Calculated properties

We ran r2SCAN+rVV10 on the etch step *HfF + HF(g) → *HfF-F + H (on 1 O), where F is shared with Hf (HF splitting its H-F bond; once the site has reacted with 1 HF) on amorphous HfO2 with an unpassivated surface (surface area of 1.19 nm² per cell) (remark: one patch of a glass that a learned potential made) and found that its r(Hf–F) for the newly formed bond, product is 2.12 Å.